compound & symmetry & theory & mean distance from Au to its 12 nearest neighbours [Å] & mean distance from Ag to its 12 nearest neighbours [Å] \\
\hline
Ag3Au3Zn4 & C2/m & PBEsol & 2.833 & 2.829 \\